First-principles data

TiRh (P4/mmm) was studied in DFT-r2SCAN (remark: has imaginary modes), where its most negative vibrational frequency of the lattice equals -127 cm-1 and its maximum phonon frequency equals 322 cm-1.

Within r2SCAN+rVV10, BaAsSe2 (C2) (remark: has imaginary modes) is found to have a most negative vibrational frequency of the lattice of -21 cm-1, a maximum phonon frequency of 265 cm-1 and a zone-center wavenumber ν_LO of the highest longitudinal mode of 265 cm-1.

BiIn2S4 (Imma) was studied in r2SCAN+rVV10 (remark: has imaginary modes), where its most negative vibrational frequency of the lattice equals -24 cm-1 and its maximum phonon frequency equals 297 cm-1.

Within r2SCAN+rVV10, PdH6C4O4 (P21/m) (remark: has imaginary modes) is found to have a most negative vibrational frequency of the lattice of -114 cm-1 and a maximum phonon frequency of 3181 cm-1.

Within DFT-r2SCAN, BaTiSeS2 (C2221) (remark: has imaginary modes) is found to have a most negative vibrational frequency of the lattice of -49 cm-1.

Within r2SCAN+U+rVV10, FeWO4Cl (P4/nmm) (remark: has imaginary modes) is found to have a most negative vibrational frequency of the lattice of -25 cm-1 and a maximum phonon frequency of 1030 cm-1.

Within DFT-r2SCAN, FeNiAs (Pm) (remark: has imaginary modes) is found to have a most negative vibrational frequency of the lattice of -21 cm-1.

Rb4As2S5 (Cm) was studied in r2SCAN+rVV10 (remark: has imaginary modes), where its most negative vibrational frequency of the lattice equals -27 cm-1, its maximum phonon frequency equals 404 cm-1 and its zone-center wavenumber ν_LO of the highest longitudinal mode equals 404 cm-1.

Pt2ZrIn (Fm-3m) was studied in DFT-r2SCAN (remark: has imaginary modes), where its most negative vibrational frequency of the lattice equals -38 cm-1 and its maximum phonon frequency equals 194 cm-1.

Sn2SiF8 (C2/m) was studied in r2SCAN+rVV10 (remark: has imaginary modes), where its most negative vibrational frequency of the lattice equals -41 cm-1, its maximum phonon frequency equals 802 cm-1 and its zone-center wavenumber ν_LO of the highest longitudinal mode equals 802 cm-1.

Within r2SCAN+U, BaVF4 (Cmcm) (remark: has imaginary modes) is found to have a most negative vibrational frequency of the lattice of -93 cm-1, a maximum phonon frequency of 600 cm-1 and a zone-center wavenumber ν_LO of the highest longitudinal mode of 600 cm-1.

RbFeS2 (Immm) was studied in r2SCAN+rVV10 (remark: has imaginary modes), where its most negative vibrational frequency of the lattice equals -13 cm-1, its maximum phonon frequency equals 409 cm-1 and its zone-center wavenumber ν_LO of the highest longitudinal mode equals 402 cm-1.

Within r2SCAN+U, SrMn(PO4)2 (C2/m) (remark: has imaginary modes) is found to have a most negative vibrational frequency of the lattice of -50 cm-1 and a maximum phonon frequency of 1194 cm-1.

Ti6Ru7Al16 (Fm-3m) was studied in DFT-r2SCAN (remark: has imaginary modes), where its most negative vibrational frequency of the lattice equals -50 cm-1 and its maximum phonon frequency equals 408 cm-1.

BaInNbO5 (C2/c) was studied in DFT-r2SCAN (remark: has imaginary modes), where its most negative vibrational frequency of the lattice equals -131 cm-1 and its maximum phonon frequency equals 838 cm-1.

La7YAl8O24 (Pm-3m) was studied in DFT-r2SCAN (remark: has imaginary modes), where its most negative vibrational frequency of the lattice equals -144 cm-1 and its maximum phonon frequency equals 801 cm-1.

BaTiF6 (R-3m) was studied in DFT-r2SCAN (remark: has imaginary modes), where its most negative vibrational frequency of the lattice equals -37 cm-1, its maximum phonon frequency equals 686 cm-1 and its zone-center wavenumber ν_LO of the highest longitudinal mode equals 686 cm-1.

Ag4FeF8 (C2/m) was studied in r2SCAN+U (remark: has imaginary modes), where its most negative vibrational frequency of the lattice equals -34 cm-1.

Ag3SBr (Cmcm) was studied in DFT-r2SCAN (remark: has imaginary modes), where its most negative vibrational frequency of the lattice equals -47 cm-1, its maximum phonon frequency equals 303 cm-1 and its zone-center wavenumber ν_LO of the highest longitudinal mode equals 303 cm-1.

WO3 (Pbcm) was studied in DFT-r2SCAN (remark: has imaginary modes), where its most negative vibrational frequency of the lattice equals -54 cm-1 and its maximum phonon frequency equals 1087 cm-1.

HfZrO4 (P4/nbm) was studied in DFT-r2SCAN (remark: has imaginary modes), where its most negative vibrational frequency of the lattice equals -140 cm-1, its maximum phonon frequency equals 758 cm-1 and its zone-center wavenumber ν_LO of the highest longitudinal mode equals 722 cm-1.

AgBi2TaO6 (P21/c) was studied in DFT-r2SCAN (remark: has imaginary modes), where its most negative vibrational frequency of the lattice equals -25 cm-1 and its maximum phonon frequency equals 812 cm-1.